Relaxed structures from a DFT study of these cases:
- Fe on Ga's site with added H near the interface of Si3N4 on the polar faces of GaN
- Fe on Ga's site near the interface of Si3N4 on the polar faces of GaN

They can include metastable forms and reference structures, such as a clean host or a free molecule. Learned potentials proposed many of the starting structures, and made any amorphous part.

A periodic cell (FeGa74H22N146Si50, net moment 4 μB), relaxed in r2SCAN:
293
Lattice="11.4786 0 0 -0.4415 11.4701 0 -0.2932 -0.2245 23.9293" pbc="T T T"
H 7.218 10.313 0.011
N 10.159 1.232 0.433
N 0.033 6.627 0.537
N 9.183 4.403 0.679
N 1.687 0.433 0.825
N 6.991 1.967 0.785
N 3.838 2.714 0.835
N 0.762 3.565 0.83
N 6.13 4.98 0.76
N 2.168 8.856 0.814
N 10.537 9.635 0.766
N 4.301 11.093 0.777
N 3.059 5.774 0.85
N 8.3 7.354 0.913
N 5.26 8.078 0.879
N 7.411 10.407 0.997
Ga 8.735 2.5 1.244
Ga 0.403 1.678 1.348
Ga 10.132 7.839 1.33
Ga 9.228 10.972 1.297
Ga 6.526 0.278 1.443
Ga 3.371 0.902 1.448
Ga 5.691 3.172 1.404
Ga 10.95 4.872 1.411
Ga 4.751 6.262 1.407
Ga 1.787 7.029 1.351
Ga 0.842 10.183 1.366
Ga 2.583 4.087 1.459
Ga 7.844 5.559 1.45
Ga 6.994 8.616 1.539
Ga 3.916 9.339 1.482
N 0.356 1.743 3.322
N 8.793 2.508 3.259
N 10.966 4.828 3.328
N 1.697 7.09 3.332
N 10.104 7.842 3.289
N 0.817 10.124 3.339
N 9.215 10.942 3.275
N 6.528 0.202 3.392
N 3.473 0.95 3.396
N 5.652 3.261 3.363
N 2.57 4.004 3.4
N 7.872 5.547 3.367
N 4.814 6.319 3.376
N 6.997 8.615 3.441
N 3.91 9.366 3.4
Ga 10.529 9.648 3.943
Ga 1.68 0.452 3.972
Ga 10.09 1.24 3.972
Ga 7.011 1.998 3.955
Ga 3.899 2.735 4.022
Ga 0.803 3.508 3.99
Ga 9.209 4.269 3.974
Ga 6.1 5.031 4.012
Ga 3.024 5.809 3.976
Ga -0.047 6.599 3.99
Ga 8.343 7.335 3.99
Ga 5.228 8.086 4.049
Ga 2.122 8.862 4.003
Ga 7.45 10.428 3.986
Ga 4.341 11.159 4.05
N 1.688 0.464 5.942
N 10.093 1.235 5.933
N 7.007 1.989 5.926
N 0.811 3.509 5.945
N 9.214 4.28 5.926
N 3.023 5.808 5.941
N -0.054 6.572 5.931
N 8.326 7.341 5.926
N 2.135 8.873 5.949
N 10.524 9.645 5.896
N 7.442 10.415 5.934
N 3.901 2.745 5.972
N 6.111 5.034 5.954
N 5.225 8.1 5.984
N 4.339 11.162 5.994
Ga 10.095 7.851 6.537
Ga 6.557 0.21 6.596
Ga 3.443 0.969 6.618
Ga 0.379 1.731 6.613
Ga 8.764 2.497 6.58
Ga 5.672 3.246 6.586
Ga 2.577 4.027 6.592
Ga 10.982 4.788 6.581
Ga 7.88 5.556 6.555
Ga 4.784 6.304 6.593
Ga 1.713 7.09 6.583
Ga 7.004 8.63 6.566
Ga 3.892 9.373 6.611
Ga 0.82 10.155 6.588
Ga 9.201 10.924 6.57
N 8.759 2.513 8.533
N 5.667 3.244 8.537
N 11.001 4.781 8.536
N 7.869 5.564 8.493
N 4.789 6.298 8.542
N 1.72 7.099 8.53
N 10.085 7.796 8.47
N 7.003 8.637 8.514
N 9.158 10.964 8.525
N 6.539 0.201 8.56
N 3.448 0.983 8.574
N 0.391 1.727 8.59
N 2.58 4.029 8.552
N 3.901 9.359 8.553
N 0.885 10.168 8.559
Fe 10.528 9.635 8.855
Ga 9.207 4.312 9.116
Ga 6.125 5.022 9.148
Ga -0.049 6.596 9.121
Ga 8.331 7.353 9.106
Ga 5.243 8.091 9.135
Ga 10.085 1.231 9.185
Ga 6.995 1.986 9.178
Ga 3.901 2.762 9.207
Ga 0.838 3.513 9.23
Ga 3.014 5.811 9.193
Ga 2.135 8.871 9.227
Ga 7.446 10.41 9.19
Ga 4.315 11.15 9.169
Ga 1.708 0.443 9.276
N 9.205 4.362 11.045
N -0.053 6.669 11.05
N 8.365 7.407 11.029
N 10.07 1.263 11.128
N 6.15 5.006 11.101
N 3.006 5.826 11.144
N 5.261 8.063 11.076
N 4.285 11.109 11.112
N 6.998 1.976 11.151
N 3.906 2.785 11.166
N 0.834 3.546 11.23
N 2.144 8.866 11.196
N 7.451 10.416 11.17
N 1.736 0.455 11.267
Ga 10.968 4.886 11.642
Ga 6.481 0.172 11.716
Ga 8.776 2.587 11.687
Ga 7.879 5.639 11.71
Ga 4.803 6.267 11.702
Ga 10.1 7.905 11.734
Ga 7.013 8.606 11.71
Ga 3.512 0.997 11.849
Ga 0.358 1.731 11.848
Ga 5.678 3.24 11.771
Ga 1.681 7.079 11.822
Ga 3.947 9.294 11.75
Ga 2.606 4.073 11.92
Ga 9.09 11.091 11.953
N 10.562 9.827 12.121
Ga 1.025 10.174 12.103
H 10.475 9.587 13.121
H 3.802 1.151 13.443
H 0.209 1.54 13.385
N 6.101 0.005 13.549
N 8.943 2.944 13.547
N 10.809 5.172 13.581
N 8.066 5.747 13.632
N 5.01 6.103 13.599
N 6.995 8.264 13.595
N 1.403 7.143 13.748
N 9.987 7.728 13.652
N 4.077 8.675 13.748
N 2.949 4.276 13.8
N 5.577 3.146 13.856
N 9.001 0.026 13.969
H -0.01 4.49 13.987
N 1.648 9.835 14.01
H 6.547 3.393 14.086
Si 9.154 4.56 14.075
H 4.276 9.613 14.13
Si 8.391 7.38 14.165
Si 5.503 7.605 14.196
Si -0.204 6.796 14.283
Si 4.557 4.65 14.353
H 0.455 2.644 14.463
Si 2.409 8.33 14.501
H 9.304 11.001 14.507
Si 5.566 1.336 14.567
Si 6.94 11.197 14.641
Si 8.812 1.733 14.732
N 0.558 3.384 15.163
N 7.226 1.394 15.294
Si 2.18 3.898 15.27
Si 0.927 10.597 15.283
N 1.522 0.806 15.516
N 9.211 4.319 15.744
N 10.688 10.627 15.673
N 3.378 2.73 15.845
N 4.647 0.445 15.908
N 10.091 1.83 15.916
N 5.699 7.642 15.909
N 8.468 7.843 15.865
N 6.586 10.17 15.931
N -0.379 6.767 16.028
N 4.713 4.828 16.086
Si 10.619 3.45 16.18
N 2.813 8.026 16.186
Si -0.107 0.795 16.28
Si 3.023 1.173 16.288
H 9.038 5.103 16.359
N 1.957 5.245 16.402
Si 7.042 8.583 16.445
Si 9.809 7.568 16.902
Si 4.386 7.917 16.912
N 1.298 10.024 16.921
Si 5.267 10.857 16.926
Si 4.546 3.336 16.982
H 6.419 2.046 17.06
Si 3.454 5.387 17.204
Si 0.507 5.736 17.166
Si -0.361 10.186 17.303
N 4.254 9.566 17.541
N 11.076 4.197 17.621
Si 2.519 9.154 17.618
N 5.698 2.351 17.721
H 6.816 6.035 17.839
N 2.591 1.349 17.932
N 10.305 8.903 17.941
N -0.15 0.305 18
N 9.401 6.421 18.095
N 4.075 6.686 18.109
N 6.857 0.112 18.175
N 3.502 3.994 18.198
N 7.088 8.759 18.156
H 2.042 0.608 18.342
N 0.611 6.735 18.598
H 8.741 2.129 18.656
Si 7.929 5.98 18.799
Si 2.674 2.726 18.938
Si 7.374 10.351 18.884
N 9.642 2.194 19.123
Si 10.063 3.874 19.058
Si 5.917 1.266 19.153
N 8.357 4.414 19.339
N 2.115 8.836 19.347
Si 10.362 0.674 19.42
Si 10.571 6.5 19.379
N 8.982 10.66 19.505
Si 10.113 9.285 19.646
Si 6.505 8.116 19.723
Si 4.283 6.266 19.832
N 4.979 -0.074 19.951
N 1.299 3.019 19.964
Si 1.611 7.256 19.952
N 3.814 2.293 20.122
N 10.93 4.965 20.081
N 5.433 4.891 20.169
N 7.502 6.852 20.25
N 2.572 5.848 20.278
N 9.904 7.761 20.321
N 4.899 7.914 20.279
N 6.641 9.746 20.32
N 6.402 2.463 20.372
Si 7.117 4.027 20.439
N 2.144 0.31 20.508
Si 1.128 4.643 20.615
N -0.025 9.88 20.598
Si 1.721 10.055 20.588
Si 3.777 0.733 20.795
Si 4.898 3.358 20.757
Si 4.783 9.729 20.807
N 10.991 0.927 21.133
Si 1.132 1.589 21.053
H -0.385 10.695 21.111
Si 8.697 7.365 21.472
H 0.169 8.225 21.525
N 0.709 7.361 21.567
N 3.141 9.869 21.681
Si 7.264 10.09 21.917
N 8.364 0.282 22.14
N 7.365 4.295 22.174
N 0.777 4.824 22.322
N 8.21 8.742 22.318
N 4.517 3.632 22.413
N 9.549 6.02 22.361
N 5.533 10.143 22.405
H 7.564 0.821 22.493
N 4.08 0.935 22.471
Si 9.804 1.255 22.496
N 1.677 2.295 22.534
N 10.122 3.03 22.513
H 5.497 6.116 22.559
Si -0.161 6.231 22.65
Si 8.971 4.391 22.834
Si 5.787 4.719 22.941
Si 3.429 2.401 23.045
Si 0.382 3.346 23.04
Si 4.053 10.825 22.959
H 1.938 8.63 23.722
H 10.171 9.394 23.674
H 7.95 7.28 23.831
H 5 7.905 23.788

A periodic cell (FeGa74H22N146Si50, charge +1, net moment 5 μB), relaxed in r2SCAN:
293
Lattice="11.4786 0 0 -0.4415 11.4701 0 -0.2932 -0.2245 23.9293" pbc="T T T"
H 7.239 10.306 0.02
N 10.16 1.233 0.44
N 0.032 6.63 0.543
N 9.184 4.405 0.683
N 1.686 0.434 0.842
N 6.992 1.968 0.795
N 3.839 2.715 0.837
N 0.762 3.567 0.834
N 6.131 4.983 0.761
N 2.167 8.858 0.825
N 10.538 9.636 0.778
N 4.302 11.094 0.78
N 3.057 5.777 0.863
N 8.303 7.356 0.923
N 5.263 8.081 0.887
N 7.416 10.407 1.008
Ga 8.738 2.5 1.24
Ga 10.134 7.84 1.338
Ga 9.231 10.975 1.305
Ga 6.527 0.276 1.44
Ga 3.373 0.903 1.448
Ga 0.402 1.681 1.35
Ga 5.691 3.174 1.4
Ga 10.95 4.875 1.412
Ga 4.753 6.264 1.404
Ga 1.784 7.031 1.354
Ga 0.841 10.183 1.375
Ga 2.583 4.086 1.457
Ga 7.845 5.56 1.451
Ga 6.997 8.616 1.548
Ga 3.917 9.34 1.483
N 0.355 1.742 3.332
N 8.795 2.505 3.264
N 10.967 4.831 3.334
N 1.694 7.09 3.345
N 10.104 7.846 3.307
N 9.219 10.938 3.292
N 6.531 0.198 3.396
N 3.473 0.949 3.401
N 5.653 3.261 3.364
N 2.57 4.003 3.402
N 7.873 5.548 3.374
N 4.815 6.318 3.378
N 3.909 9.365 3.406
N 0.813 10.123 3.357
N 7 8.614 3.456
Ga 7.011 1.997 3.947
Ga 1.681 0.452 3.971
Ga 10.09 1.239 3.977
Ga 3.901 2.735 4.018
Ga 0.804 3.509 3.986
Ga 9.21 4.267 3.969
Ga 6.099 5.029 4.008
Ga 3.025 5.806 3.969
Ga -0.049 6.599 3.998
Ga 8.346 7.333 3.998
Ga 5.227 8.084 4.046
Ga 2.123 8.861 4.006
Ga 10.528 9.647 3.957
Ga 7.452 10.429 3.99
Ga 4.343 11.158 4.046
N 10.093 1.225 5.95
N 7.007 1.987 5.925
N 0.811 3.508 5.946
N 9.214 4.274 5.926
N 3.022 5.805 5.939
N 8.334 7.341 5.946
N 10.525 9.643 5.934
N 1.687 0.457 5.955
N 3.901 2.742 5.972
N 6.111 5.032 5.953
N -0.061 6.576 5.952
N 5.224 8.097 5.985
N 2.131 8.874 5.963
N 7.45 10.415 5.95
N 4.342 11.159 5.994
Ga 7.879 5.546 6.546
Ga 6.557 0.212 6.588
Ga 3.447 0.967 6.61
Ga 0.38 1.732 6.61
Ga 8.76 2.494 6.574
Ga 5.672 3.243 6.579
Ga 2.578 4.024 6.587
Ga 10.98 4.781 6.574
Ga 4.783 6.299 6.587
Ga 1.717 7.084 6.578
Ga 10.097 7.857 6.552
Ga 6.998 8.627 6.56
Ga 3.895 9.373 6.602
Ga 0.816 10.151 6.584
Ga 9.206 10.918 6.575
N 8.759 2.496 8.531
N 5.667 3.236 8.534
N 10.995 4.782 8.531
N 7.875 5.558 8.487
N 4.789 6.291 8.539
N 1.723 7.092 8.526
N 10.102 7.873 8.524
N 6.995 8.633 8.511
N 3.89 9.36 8.547
N 6.548 0.196 8.556
N 3.444 0.967 8.57
N 0.39 1.726 8.589
N 2.579 4.022 8.55
N 0.812 10.144 8.589
N 9.211 10.909 8.566
Ga 9.206 4.302 9.116
Ga 6.123 5.014 9.146
Ga -0.035 6.579 9.113
Ga 8.309 7.343 9.094
Ga 5.231 8.082 9.132
Fe 10.53 9.642 9.135
Ga 10.091 1.24 9.188
Ga 6.992 1.982 9.18
Ga 3.899 2.755 9.206
Ga 0.841 3.512 9.232
Ga 3.019 5.799 9.192
Ga 2.143 8.852 9.223
Ga 7.43 10.398 9.19
Ga 4.317 11.145 9.17
Ga 1.708 0.454 9.276
N 9.203 4.356 11.042
N -0.043 6.632 11.036
N 8.339 7.381 11.011
N 10.065 1.262 11.126
N 6.995 1.97 11.15
N 6.141 4.991 11.099
N 3.006 5.814 11.14
N 5.256 8.053 11.069
N 4.279 11.101 11.108
N 3.901 2.772 11.161
N 0.837 3.528 11.231
N 2.148 8.85 11.183
N 7.437 10.409 11.162
N 1.728 0.442 11.252
Ga 10.971 4.854 11.648
Ga 6.467 0.171 11.718
Ga 8.769 2.587 11.69
Ga 7.861 5.618 11.712
Ga 4.8 6.258 11.704
Ga 10.072 7.791 11.71
Ga 7.002 8.599 11.705
Ga 3.95 9.287 11.75
Ga 5.669 3.227 11.774
Ga 1.686 7.063 11.821
N 10.554 9.79 11.848
Ga 3.502 0.988 11.856
Ga 0.357 1.717 11.851
Ga 2.61 4.062 11.925
Ga 9.061 11.101 11.948
Ga 1.044 10.164 12.086
H 10.449 9.487 12.845
H 3.728 1.12 13.435
H 0.212 1.507 13.384
N 8.948 2.953 13.543
N 6.105 0.02 13.551
N 10.807 5.192 13.578
N 8.085 5.769 13.623
N 5.019 6.105 13.596
N 9.996 7.779 13.623
N 6.993 8.276 13.586
N 1.405 7.145 13.738
N 4.073 8.682 13.74
N 2.953 4.283 13.796
N 5.579 3.141 13.86
N 9.017 0.017 13.951
H -0.008 4.518 13.999
N 1.619 9.832 13.987
H 6.551 3.391 14.081
Si 9.159 4.571 14.078
H 4.275 9.618 14.126
Si 8.394 7.405 14.159
Si 5.503 7.61 14.196
Si -0.202 6.817 14.277
Si 4.559 4.654 14.357
H 0.458 2.65 14.461
Si 2.406 8.334 14.495
H 9.32 10.994 14.501
Si 5.597 1.346 14.591
Si 6.95 11.193 14.635
Si 8.829 1.738 14.728
N 0.557 3.4 15.148
N 7.252 1.391 15.294
Si 2.181 3.906 15.268
Si 0.917 10.604 15.273
N 1.525 0.811 15.509
N 9.212 4.325 15.742
N 10.682 10.638 15.668
N 3.378 2.739 15.842
N 4.658 0.458 15.906
N 10.102 1.837 15.908
N 5.702 7.65 15.904
N 8.475 7.86 15.854
N 6.591 10.175 15.927
N -0.382 6.782 16.017
N 4.713 4.835 16.085
Si 10.623 3.459 16.177
N 2.814 8.035 16.174
Si -0.101 0.801 16.284
Si 3.025 1.181 16.284
H 9.036 5.104 16.364
N 1.957 5.255 16.394
Si 7.044 8.59 16.446
Si 9.809 7.578 16.903
Si 4.386 7.923 16.908
N 1.295 10.023 16.904
Si 5.273 10.864 16.928
Si 4.545 3.343 16.984
H 6.432 2.066 17.073
Si 3.451 5.394 17.204
Si 0.507 5.747 17.162
Si -0.362 10.191 17.299
N 4.253 9.573 17.532
N 11.08 4.206 17.616
Si 2.518 9.162 17.614
N 5.698 2.361 17.723
H 6.816 6.039 17.837
N 2.592 1.354 17.927
N 10.303 8.911 17.938
N -0.145 0.31 17.999
N 9.401 6.427 18.088
N 4.072 6.695 18.104
N 6.856 0.118 18.174
N 3.497 4.001 18.195
N 7.09 8.765 18.154
H 2.052 0.61 18.343
N 0.609 6.745 18.591
H 8.738 2.135 18.668
Si 7.929 5.984 18.797
Si 2.675 2.73 18.938
Si 7.375 10.358 18.885
N 9.648 2.2 19.117
Si 10.065 3.88 19.057
Si 5.914 1.272 19.157
N 8.359 4.419 19.337
N 2.113 8.844 19.34
Si 10.365 0.679 19.42
Si 10.57 6.506 19.376
N 8.983 10.667 19.503
Si 10.113 9.291 19.646
Si 6.506 8.121 19.723
Si 4.283 6.271 19.831
Si 1.61 7.263 19.948
N 4.979 -0.072 19.952
N 1.302 3.024 19.966
N 3.821 2.294 20.116
N 10.933 4.972 20.078
N 5.433 4.896 20.168
N 7.502 6.856 20.248
N 2.57 5.855 20.274
N 9.902 7.766 20.318
N 4.898 7.919 20.275
N 6.644 9.75 20.32
N 6.406 2.467 20.373
Si 7.119 4.032 20.439
N 2.145 0.316 20.506
Si 1.13 4.649 20.616
N -0.025 9.885 20.596
Si 1.721 10.061 20.587
Si 3.779 0.735 20.796
Si 4.9 3.362 20.758
Si 4.783 9.731 20.807
N 10.992 0.932 21.134
Si 1.133 1.593 21.054
H -0.385 10.698 21.113
Si 8.697 7.368 21.473
H 0.167 8.23 21.523
N 0.708 7.365 21.564
N 3.14 9.873 21.68
Si 7.263 10.091 21.919
N 8.365 0.283 22.143
N 7.365 4.3 22.175
N 0.778 4.827 22.324
N 8.209 8.743 22.323
N 4.517 3.636 22.414
N 9.55 6.024 22.363
N 5.533 10.144 22.407
H 7.562 0.827 22.482
N 4.08 0.937 22.472
Si 9.804 1.257 22.495
N 1.676 2.297 22.538
N 10.122 3.032 22.517
H 5.495 6.122 22.563
Si -0.161 6.235 22.648
Si 8.971 4.394 22.835
Si 5.787 4.724 22.94
Si 3.429 2.404 23.044
Si 0.382 3.349 23.041
Si 4.053 10.826 22.958
H 1.932 8.633 23.732
H 10.172 9.395 23.686
H 7.956 7.286 23.841
H 5.008 7.911 23.796

A periodic cell (FeGa74H22N146Si50, charge -1, net moment 3 μB), relaxed in r2SCAN:
293
Lattice="11.4786 0 0 -0.4415 11.4701 0 -0.2932 -0.2245 23.9293" pbc="T T T"
H 7.234 10.315 0.007
N 10.161 1.23 0.432
N 0.033 6.627 0.534
N 9.183 4.402 0.674
N 1.688 0.43 0.819
N 6.992 1.964 0.78
N 3.839 2.712 0.833
N 0.764 3.564 0.827
N 6.131 4.978 0.758
N 3.06 5.772 0.843
N 2.168 8.856 0.815
N 10.539 9.634 0.767
N 4.303 11.09 0.774
N 8.302 7.353 0.911
N 5.26 8.076 0.877
N 7.415 10.406 0.996
Ga 8.735 2.496 1.249
Ga 10.133 7.839 1.338
Ga 9.232 10.97 1.308
Ga 6.528 0.275 1.446
Ga 0.406 1.675 1.352
Ga 5.693 3.168 1.406
Ga 10.95 4.869 1.41
Ga 4.75 6.26 1.409
Ga 1.789 7.028 1.352
Ga 0.842 10.182 1.376
Ga 3.37 0.899 1.452
Ga 2.585 4.086 1.46
Ga 7.846 5.558 1.45
Ga 6.994 8.615 1.539
Ga 3.916 9.337 1.486
N 0.357 1.738 3.321
N 8.794 2.502 3.258
N 10.967 4.823 3.323
N 1.699 7.088 3.329
N 10.105 7.841 3.292
N 0.815 10.121 3.343
N 9.219 10.937 3.28
N 6.53 0.197 3.392
N 3.473 0.945 3.396
N 5.653 3.255 3.361
N 2.571 4.002 3.398
N 7.872 5.541 3.363
N 4.814 6.316 3.373
N 6.995 8.613 3.438
N 3.908 9.364 3.401
Ga 1.68 0.446 3.988
Ga 10.093 1.235 3.985
Ga 7.012 1.992 3.964
Ga 3.899 2.731 4.027
Ga 0.804 3.503 3.994
Ga 9.21 4.264 3.978
Ga 6.099 5.027 4.015
Ga 3.024 5.806 3.983
Ga -0.045 6.593 3.992
Ga 8.34 7.331 3.992
Ga 2.119 8.861 4.016
Ga 10.53 9.646 3.969
Ga 7.454 10.425 3.998
Ga 5.227 8.084 4.054
Ga 4.343 11.155 4.058
N 1.687 0.457 5.947
N 10.096 1.227 5.936
N 7.008 1.982 5.928
N 0.813 3.502 5.944
N 9.215 4.273 5.923
N 3.023 5.804 5.941
N -0.05 6.561 5.921
N 8.317 7.333 5.916
N 10.525 9.638 5.918
N 7.449 10.411 5.937
N 3.901 2.74 5.972
N 6.108 5.027 5.95
N 5.222 8.096 5.984
N 2.129 8.873 5.954
N 4.341 11.157 5.998
Ga 10.092 7.838 6.538
Ga 6.563 0.2 6.609
Ga 3.441 0.962 6.627
Ga 0.38 1.724 6.626
Ga 8.768 2.488 6.589
Ga 5.673 3.239 6.591
Ga 2.576 4.023 6.599
Ga 10.984 4.782 6.587
Ga 7.879 5.549 6.558
Ga 4.784 6.3 6.598
Ga 1.71 7.089 6.59
Ga 7.005 8.627 6.572
Ga 3.885 9.368 6.621
Ga 0.809 10.15 6.639
Ga 9.211 10.913 6.616
N 10.054 7.684 8.434
N 8.761 2.505 8.535
N 5.666 3.233 8.539
N 11.006 4.756 8.533
N 7.854 5.54 8.489
N 4.79 6.293 8.543
N 1.721 7.097 8.529
N 6.998 8.634 8.512
N 9.188 10.949 8.538
N 6.545 0.188 8.567
N 3.451 0.98 8.579
N 0.396 1.722 8.596
N 2.582 4.027 8.556
N 3.889 9.354 8.559
N 0.857 10.173 8.577
Fe 10.493 9.44 9.017
Ga 9.208 4.305 9.116
Ga -0.044 6.574 9.129
Ga 8.312 7.333 9.111
Ga 5.239 8.093 9.135
Ga 10.089 1.204 9.187
Ga 7.001 1.974 9.179
Ga 3.9 2.756 9.208
Ga 0.839 3.5 9.237
Ga 6.122 5.012 9.152
Ga 3.013 5.814 9.195
Ga 2.099 8.885 9.237
Ga 7.489 10.403 9.197
Ga 4.317 11.143 9.169
Ga 1.702 0.424 9.281
N 9.205 4.36 11.045
N -0.036 6.64 11.049
N 8.339 7.388 11.025
N 10.075 1.274 11.133
N 6.15 5.003 11.102
N 3.014 5.829 11.144
N 5.257 8.066 11.075
N 4.289 11.11 11.115
N 6.999 1.975 11.154
N 3.909 2.789 11.169
N 0.837 3.543 11.235
N 2.141 8.875 11.209
N 7.46 10.42 11.18
N 1.751 0.467 11.283
Ga 10.136 8.045 11.544
Ga 10.966 4.89 11.646
Ga 6.489 0.167 11.713
Ga 8.779 2.59 11.687
Ga 7.886 5.644 11.711
Ga 4.809 6.269 11.697
Ga 7.018 8.606 11.699
Ga 3.944 9.293 11.747
Ga 3.525 1.003 11.837
Ga 5.684 3.243 11.768
Ga 1.676 7.082 11.815
Ga 0.361 1.732 11.853
Ga 2.603 4.079 11.914
Ga 9.1 11.106 11.966
Ga 1.03 10.192 12.126
N 10.592 9.933 12.238
H 10.473 9.593 13.201
H 0.208 1.566 13.394
N 6.094 -0.004 13.545
H 3.878 1.183 13.456
N 8.931 2.953 13.552
N 10.802 5.178 13.584
N 8.062 5.758 13.637
N 5.01 6.106 13.598
N 9.991 7.746 13.569
N 6.994 8.275 13.588
N 1.406 7.15 13.745
N 5.574 3.157 13.85
N 2.947 4.276 13.798
N 4.083 8.671 13.752
N 8.984 0.047 13.984
H -0.014 4.506 13.994
N 1.677 9.845 14.03
H 6.543 3.394 14.089
Si 9.149 4.571 14.075
Si 8.413 7.403 14.121
H 4.282 9.612 14.127
Si -0.221 6.824 14.238
Si 5.512 7.607 14.19
Si 4.557 4.653 14.345
Si 5.525 1.332 14.536
H 0.447 2.655 14.454
Si 2.416 8.329 14.499
H 9.291 11.016 14.506
Si 6.926 11.211 14.642
Si 8.79 1.744 14.736
N 0.556 3.384 15.166
N 7.197 1.405 15.29
Si 2.177 3.901 15.265
Si 0.932 10.601 15.288
N 1.516 0.811 15.518
N 9.205 4.324 15.746
N 10.691 10.628 15.677
N 3.373 2.731 15.845
N 8.482 7.868 15.838
N 4.633 0.438 15.909
N 10.079 1.835 15.921
N 5.706 7.642 15.907
N 6.579 10.177 15.929
N -0.382 6.784 16.004
N 4.71 4.828 16.082
Si 10.613 3.455 16.174
N 2.817 8.025 16.191
Si -0.115 0.799 16.273
Si 3.017 1.173 16.289
H 9.043 5.115 16.355
N 1.956 5.248 16.398
Si 7.049 8.589 16.427
Si 9.81 7.581 16.882
Si 4.393 7.917 16.908
N 1.303 10.033 16.93
Si 5.261 10.859 16.919
H 6.402 2.036 17.04
Si 4.543 3.337 16.976
Si 0.502 5.751 17.144
Si 3.453 5.389 17.198
Si -0.357 10.194 17.305
N 4.259 9.564 17.546
N 11.073 4.207 17.614
Si 2.523 9.153 17.614
N 5.694 2.349 17.714
H 6.813 6.039 17.829
N 2.587 1.352 17.935
N 10.307 8.909 17.938
N -0.152 0.313 18
N 9.399 6.434 18.08
N 4.079 6.685 18.106
N 7.096 8.761 18.146
N 6.859 0.115 18.171
N 3.501 3.997 18.196
H 2.033 0.614 18.341
H 8.751 2.133 18.635
N 0.61 6.741 18.586
Si 7.93 5.986 18.785
Si 2.671 2.731 18.936
Si 7.375 10.353 18.875
Si 10.063 3.881 19.048
Si 5.922 1.269 19.144
N 9.64 2.2 19.124
N 8.355 4.421 19.329
N 2.117 8.835 19.346
Si 10.361 0.679 19.418
Si 10.569 6.507 19.363
N 8.981 10.664 19.504
Si 10.113 9.288 19.64
Si 6.506 8.119 19.712
Si 4.282 6.268 19.826
N 4.979 -0.067 19.947
Si 1.608 7.257 19.944
N 1.292 3.022 19.959
N 3.804 2.301 20.128
N 10.927 4.974 20.073
N 5.431 4.894 20.167
N 7.501 6.854 20.24
N 2.569 5.85 20.273
N 9.903 7.763 20.314
N 4.901 7.916 20.274
N 6.641 9.748 20.311
N 6.4 2.469 20.363
Si 7.116 4.033 20.431
N 2.144 0.311 20.508
Si 1.122 4.646 20.609
N -0.025 9.881 20.594
Si 1.722 10.055 20.585
Si 3.777 0.738 20.792
Si 4.897 3.361 20.755
Si 4.784 9.732 20.8
N 10.991 0.929 21.132
Si 1.131 1.591 21.05
H -0.384 10.697 21.107
Si 8.697 7.364 21.464
H 0.167 8.226 21.52
N 0.707 7.361 21.562
N 3.142 9.871 21.676
Si 7.263 10.09 21.91
N 8.365 0.281 22.14
N 7.365 4.296 22.168
N 0.773 4.824 22.317
N 8.208 8.741 22.31
N 4.52 3.632 22.412
N 9.547 6.02 22.356
N 5.534 10.145 22.399
H 7.567 0.815 22.506
N 4.081 0.935 22.468
Si 9.805 1.254 22.498
N 1.678 2.297 22.53
N 10.123 3.029 22.51
H 5.5 6.115 22.558
Si -0.163 6.232 22.647
Si 8.97 4.39 22.831
Si 5.789 4.717 22.941
Si 3.43 2.401 23.044
Si 0.383 3.347 23.038
Si 4.054 10.824 22.957
H 1.936 8.632 23.723
H 10.174 9.395 23.675
H 7.955 7.278 23.83
H 4.997 7.903 23.786
